Simulation summary

DFT (PBEsol) gives Ge<sub>7</sub>C (Amm2) a ΔE<sub>f</sub> of 0.4 eV atom⁻¹. rev-vdW-DF2 gives MoSO6 (Pmn21) (at 1 GPa) a distance from Mo to its farthest first-shell neighbor of 1.863 angstrom and a volume change of -4.125 %. DFT (PBE) gives ordered Mg<sub>0.5</sub>Zn<sub>0.5</sub>O (P3m1) (+1% equibiaxial strain in (10-10)) an average electron effective mass of 0.25 m_e. rVV10 predicts that TiTaC<sub>2</sub> (R3m) has a density of states within about 0.2 eV of the Fermi energy of 0.358 states/eV per atom and an average Fermi velocity of 4.807 10⁵ m/s. DFT (r2SCAN) predicts that PbCoF5 (P21/c) has a highest spin magnetic moment among all atomic sites of 3.200 μ_B. DFT-LDA predicts that TaVO<sub>5</sub> (P2/m) has a calculated direct band gap of 1.558 eV. DFT-LDA predicts that InVP₂I₂ (P6̄m2, no. 187) has a density of states within about 0.2 eV of the Fermi energy of 0.458 states/eV per atom. DFT (PBE) predicts that Lu<sub>2</sub>TaNbO<sub>8</sub> (P2) (-1.2% equibiaxial strain in (010)) has a distance from Nb to its farthest first-shell neighbor of 1.986 angstrom and a relative change in the (010) interplanar spacing of 1.816 %. optB88-vdW gives ordered Sn<sub>0.5</sub>Ge<sub>0.5</sub>O (Cmc2<sub>1</sub>) (P = 1.5 GPa) a volume per atom of 16 Å3/atom. DFT (PBEsol) gives A15 V3Si (Pm-3n) (+1% biaxial strain in the (111) plane, other dimensions held) a lowest zone-centre optic mode frequency (negative when imaginary) of 96.19 cm-1. rev-vdW-DF2 predicts that CrSb<sub>2</sub>F<sub>12</sub> (P-1) has a volume per atom of 14 Å3/atom. MACE-MPA-0 (machine-learned potential) gives Li<sub>4</sub>MoCrO<sub>8</sub> (Amm2) a G<sub>Hill</sub> of 16.40 GPa, a Young's modulus E in the Hill approximation of 44.23 GPa, a ν<sub>VRH</sub> of 0.348, a longitudinal sound speed in the polycrystalline material of 4.831 km/s, a polycrystalline transverse sound velocity of 2.330 km/s and a Debye temperature from elastic constants of 341.3 K.